Computed values

CH3CH(CH3)OH adsorbed on Mo(110) in the presence of 1.7 preadsorbed ethylbenzene molecules per nm², 1.75 nm² cell, PhEt: ethylbenzene | optB88-vdW//rev-vdW-DF2 (remark: the same calculation in rev-vdW-DF2 missed its lab check on clean surfaces; the search may have missed a lower arrangement of the layer) | adsorption energy (negative if bound): -0.95 eV
NH2(ads) → NH(ads) + H(ads) on MoSi2(112) (tetragonal, Si termination, N precoverage 9.7 nm⁻²), simulation cell of 1.24 nm² in the surface plane | RPBE//rev-vdW-DF2 (remark: not checked against measurements; the surface itself rearranges; the layer rearranges into a lower form than its reference; the layer has a lower arrangement that the search missed; may include a further rebuilding of the surface) | reaction energy (each species adsorbed separately): -0.25 eV
gaseous ZnPh2, name: diphenylzinc | B2GP-PLYP-D3(BJ)//ωB97X-D3(BJ) (remark: not checked against measurements) | vertical ionization energy: 8.97 eV | adiabatic ionization energy: 8.60 eV
SiO2-covered Si(001) (model #4), O atom (bonded to 2 Si at 1.63 to 1.66 Å with an angle of 133°; 1.2 Å into the Si from the interface) in a stack | HSE06 ΔSCF (remark: atoms' shifts narrowly missed their lab check; one small model of the interface; includes this model's interface dipole) | core-level O 1s binding-energy shift (relative to the mean line inside the amorphous SiO2): -1.28 eV
reaction Ir(EtCp)(chd)* → Ir(chd)* + (EtCp)* on Ir(111) precovered with 1.2 (EtCp) per nm², 1.61 nm² cell, chd: 1,3-cyclohexadiene | harmonic transition-state theory on RPBE//rev-vdW-DF2 (remark: any barrier to entering the layer is left out; DFT didn't follow the whole path; the saddle is mainly another motion than the bond's breaking; may be too fast, as any rise to the separated fragments isn't counted) | log10 of the reaction probability per collision from the gas (300 °C, if the layer doesn't block it): -27.5
gaseous Zn(NMe2)2⁺, doublet, cation of: bis(dimethylamido)zinc | ωB97X-D3(BJ) | shortest Zn-N distance (center to ligand): 1.770 Å | longest Zn-N distance (center to ligand): 1.880 Å | N-Zn-N angle: 180 degrees
Mg–Fe pair (neutral atoms, isolated), b = 0 trajectory on the lowest electronic state found, as a function of relative translational energy | scalar-relativistic PBE0 (remark: not checked against measurements) | distance of closest approach (at 1000 eV): 0.4264 Å | distance of closest approach (at 3000 eV): 0.2807 Å
initially unpassivated NiAl(110) with hydrogen adsorbed to an areal density of 8.7 atoms/nm², removal of one surface atom as Ni(g), lateral cell area of 0.92 nm² | RPBE//r²SCAN+rVV10 (remark: not checked against measurements; an upper bound) | removal energy (at the easiest site found, with any ligands taken from the surface): 4.76 eV
clean amorphous InGaZnO4 surface, surface Ga atom (bonded to 3 O, and to Cl of the adsorbate; 1.9 Å below the adsorbate-free surface's top heavy atom) beside reacted BCl3 (split into BCl2 (on O and Zn) and Cl (on Ga)), coverage 0.86 × 10¹⁴ cm⁻² | r²SCAN ΔSCF on r²SCAN+rVV10 geometries (remark: its lab check passed, but had no case like this; one small patch, and a learned potential made the glass; other products may be lower) | core-level Ga 2p3/2 binding-energy shift (relative to the substrate's own line): 0.31 eV | initial-state part of the Ga 2p3/2 shift (relative to the substrate's own line): 0.15 eV | final-state (screening) part of the Ga 2p3/2 shift (relative to the substrate's own line): 0.16 eV
reaction of the silicon oxynitride model cluster Si(OSiH3)2(OH)-NHSiH3 with aqueous HF2⁻ to break the Si–N bond, 3 extra explicit H2O, [etchant] = 1 M, associative pathway | ωB97M-V/SMD//B3LYP-D4 (remark: this method missed its lab check) | Gibbs energy of the reactant complex relative to the separated reactants (25 °C): 17.9 kJ/mol | Gibbs energy of the first transition state relative to the separated reactants (Si-F forms, 25 °C): 55.4 kJ/mol | Gibbs energy of the intermediate relative to the separated reactants (adduct, 25 °C): 7.3 kJ/mol | Gibbs energy of the second transition state relative to the separated reactants (Si-N breaks, 25 °C): 10.1 kJ/mol | Gibbs energy of the product complex relative to the separated reactants (25 °C): -13.5 kJ/mol
orthorhombic TiSi2 (Fddd, No. 70), Ag in solid solution, rich conditions defined by equilibrium with the elemental solids or by vacancy formation energies falling to zero, other intermetallic or compound phases disregarded | PBEsol on r²SCAN geometries (remark: not checked against measurements) | equilibrium activation energy of diffusion as an interstitial, from its most stable site (Ti-rich): 3.33 eV | equilibrium activation energy of diffusion as an interstitial, from its most stable site (Si-rich): 3.37 eV
LiMo6S8 (R-3), r2SCAN structure | r²SCAN + Boltzmann transport with a constant mean free path (remark: not checked against measurements) | transverse orbital magnetoresistance Δρ/ρ (averaged over three axes, with field times mean free path at 100 T nm): 2.4 % | transverse orbital magnetoresistance Δρ/ρ (averaged over three axes, with field times mean free path at 1000 T nm): 52 % | longitudinal orbital magnetoresistance Δρ/ρ (averaged over three axes, with field times mean free path at 100 T nm): 1.6 % | longitudinal orbital magnetoresistance Δρ/ρ (averaged over three axes, with field times mean free path at 1000 T nm): 31 %
adsorbed CH2 on hydroxylated anatase-TiO2(001), 4.7 terminal OH/nm², coverage 0.78 per nm², reacted: CH3 (with H from the surface, on O) | RPBE-D3//r²SCAN+rVV10 (remark: not checked against measurements; the real surface's reconstruction is left out; other products may be lower) | reactive adsorption energy from the gas (negative if exothermic): -3.70 eV
monoclinic HfO2 (P21/c), interstitial F | HSE06 | distance from the F atom to its nearest neighbour, Hf (charge -1): 2.12 Å
Eu-doped monoclinic Hf0.5Zr0.5O2 (P21/c) with Eu on 6.25% of cation sites and charge-compensating vacancies on 1.56% of O sites, cell and ions relaxed to zero stress, single Hf15Zr15Eu2O63 SQS cell | HSE06 (remark: not checked against measurements) | mean optical permittivity: 4.33
In-doped wurtzite AlN with In on 8.33% of cation sites, confined to alternate (0001) planes, supercell of Al44In4N48, σ_ij = 0 for all components | r²SCAN+rVV10 | effective coordination number of Al: 4.0 | mean bond length of Al: 1.895 Å | effective coordination number of In: 4.0 | mean bond length of In: 2.108 Å | effective coordination number of N: 3.9 | mean bond length of N: 1.903 Å
gallium substituting for zinc at the 180-degree domain wall on (10-10) in wurtzite ZnO, zigzag IDB*, defect charge +1 e, 1 defect/101 Å² of domain wall, wall constrained to stay flat while moving | LDA on r²SCAN+rVV10 geometries (remark: not checked against measurements; uncorrected for its images' field, which can attract the wall) | barrier for the wall to step through the defect (easier direction): 1.444 eV | barrier for the wall to step through the defect (harder direction): 1.578 eV | highest overall climb for the wall to pass the defect (easier direction): 1.679 eV | highest overall climb for the wall to pass the defect (harder direction): 1.694 eV
H-terminated Si(111) with one H per top-layer Si atom, etch step (*Si)Ge(OH)3 + H2O(g) → *SiH + Ge(OH)4(g) (H2O breaking the last Ge-Si back bond), lateral cell area of 1.15 nm² | transition-state theory on r²SCAN+rVV10 (remark: this method missed its lab check on barriers) | log10 of the rate of crossing the barrier in s⁻¹ (from the gas at 1 Torr, per free site, 25 °C): -22.7 | log10 of the rate of crossing the barrier in s⁻¹ (from the gas at 1 Torr, per free site, 250 °C): -12.3 | log10 of the rate of crossing the barrier in s⁻¹ (from the gas at 1 Torr, per free site, 600 °C): -6.6 | log10 of the rate constant of crossing the barrier in s⁻¹ (from the adsorbed state, 25 °C): -19.7 | log10 of the rate constant of crossing the barrier in s⁻¹ (from the adsorbed state, 250 °C): -6.2 | log10 of the rate constant of crossing the barrier in s⁻¹ (from the adsorbed state, 600 °C): 0.9
non-crystalline In–Ga–Zn oxide with [In]:[Ga]:[Zn] = 4:2:3, Zn atom (neighbours O at 1.84, 1.91, 2.02 and 2.18 Å; nearest metal In at 2.98 Å; 3.22 Å from the defect) at interstitial H (charge +1; as a hydroxyl; nearest metals In at 2.7 Å, Ga at 2.7 Å, In at 2.8 Å, In at 2.8 Å and Ga at 3.2 Å) | HSE06 on r²SCAN geometries (remark: such values missed their lab check; a learned potential made the glass) | quadrupole coupling C_Q of ⁶⁷Zn: -34.8 MHz | field-gradient asymmetry η: 0.56
gaseous W(SiMe3)F5⁺, doublet, rearranged, cation of: pentafluoro(trimethylsilyl)tungsten | ωB97X-D3(BJ) | Hirshfeld charge on the W atom: 1.06 e | least positive Hirshfeld charge on one F atom: -0.12 e | most positive Hirshfeld charge on one F atom: -0.10 e | Hirshfeld spin population on the W atom: 0.78 | lowest Hirshfeld spin population on one F atom: 0.01 | highest Hirshfeld spin population on one F atom: 0.07
clean GaN(000-1)-2×2 with Ga adatoms, reaction CH4(g) → CH3* + H* (dissociative adsorption; CH3 goes to the Ga adatom and H to the N rest atom) at an adatom and the nearest rest atom (bare Ga and bare N), 1.05 nm² cell | transition-state theory on RPBE//r²SCAN+rVV10 (remark: r2SCAN+rVV10 missed its lab check on barriers) | log10 of the rate of crossing the barrier in s⁻¹ (from the gas at 1 Torr, per free site, 700 °C): -2.7 | log10 of the rate of crossing the barrier in s⁻¹ (from the gas at 1 Torr, per free site, 900 °C): -1.6 | log10 of the rate of crossing the barrier in s⁻¹ (from the gas at 1 Torr, per free site, 1100 °C): -0.7
reaction HF* → F* + H* on Mo/N-terminated β-Mo2N(001) | harmonic transition-state theory on r²SCAN+rVV10//rev-vdW-DF2 (remark: the same calculation in rev-vdW-DF2 missed its lab check on barriers) | log10 of the forward rate constant in s⁻¹ (200 °C): 13.0 | log10 of the forward rate constant in s⁻¹ (300 °C): 13.1 | log10 of the forward rate constant in s⁻¹ (400 °C): 13.0 | log10 of the backward rate constant in s⁻¹ (300 °C, per site at unit coverages): -0.4 | log10 of the reaction probability per collision from the gas (300 °C): 0.0
gaseous BH2(NHtBu), name: (tert-butylamino)borane | ωB97M-V//ωB97X-D3(BJ) | change in the cation's energy on relaxing from the neutral's geometry: -0.47 eV
addition MoOCl3(g) + H2(g) → MoH(OH)Cl3(g) | CCSD(T)//ωB97X-D3(BJ) (remark: not checked against measurements) | reaction enthalpy at 298 K: 82.7 kJ/mol
bixbyite Y2O3, Ru_i center | r²SCAN with HSE06 band edges (remark: a lower state may be missing; less sure for a partly filled d or f shell; the host's gap may be too narrow) | transition level above valence band (+2/+1): 3.60 eV | transition level below conduction band (+2/+1): 2.05 eV | transition level above valence band (+1/0): 4.12 eV | transition level below conduction band (+1/0): 1.54 eV | transition level above valence band (0/-2): 4.75 eV | transition level below conduction band (0/-2): 0.91 eV
(Y, Nb) co-doped monoclinic ZrO2 (P21/c) with 6.25% Y and 6.25% Nb on the cation sites, cell and ions relaxed to zero stress, single Zr28Y2Nb2O64 SQS cell | HSE06 (remark: not checked against measurements) | mean optical permittivity: 4.54
Si–Hf pair (neutral atoms, isolated), most stable electronic state found, E = 0 for the dissociated atoms | scalar-relativistic PBE0 (remark: not checked against measurements) | interaction energy (0.25 Å apart): 9477.8 eV | interaction energy (0.3 Å apart): 6003.7 eV | interaction energy (0.35 Å apart): 4002.7 eV | interaction energy (0.4 Å apart): 2781.2 eV | interaction energy (0.45 Å apart): 1983.6 eV | interaction energy (0.5 Å apart): 1434.3 eV
polar o-phase (Pca21) Hf0.5Zr0.5O2 (111) film with 3 layers of metal ions and vacuum on both sides, polarization along c, alternating Hf and Zr planes, 4 O per 45 Å² cell on each surface replaced by 2 F each | LDA on r²SCAN+rVV10 geometries (remark: not checked against measurements) | energy of the crystal that it was cut from relative to the bulk monoclinic (P21/c) phase: 43.3 meV per cation
gas-phase dissociative electron attachment e⁻ + Ta(OMe) → Ta⁻ + OCH3 | r²SCAN-D4//ωB97X-D3(BJ) (remark: not checked against measurements; an atom's spin-orbit lowering may be too small) | thermochemical threshold energy at 0 K: 4.07 eV
sapphire (Al2O3), C_O–C_O center, charge -2, atom: C with 4 Al at 1.86 to 2.20 Å and 1 C at 1.90 Å, part of the defect | HSE06 ΔSCF on r²SCAN geometries (remark: such values missed their lab check) | core-level C 1s binding-energy shift (relative to C on Al's site at charge +1): -12.52 eV
CH3C* adlayer on TiSi(210) (Si termination, b < c < a), simulation cell of 0.97 nm² in the surface plane | RPBE//rev-vdW-DF2 (remark: not checked against measurements; a forced packing, past saturation) | mean formation energy per adsorbate (11.3 per nm², against CH4(g) and H2(g)): 3.83 eV
LuSi (Cmcm), 0.2 at.% excess Si | RPBE + transition-state theory with r²SCAN vibrations (remark: the same calculation in r2SCAN missed its lab check on diffusion in compounds; a lower path may exist) | Arrhenius activation energy at 300 °C of the net-transport (not tracer) diffusivity of whole formula units (along c): 2.79 eV | log10 of the net-transport (not tracer) diffusivity of whole formula units in cm²/s at 100 °C (along c): -40.3 | log10 of the net-transport (not tracer) diffusivity of whole formula units in cm²/s at 300 °C (along c): -27.3 | log10 of the net-transport (not tracer) diffusivity of whole formula units in cm²/s at 400 °C (along c): -23.6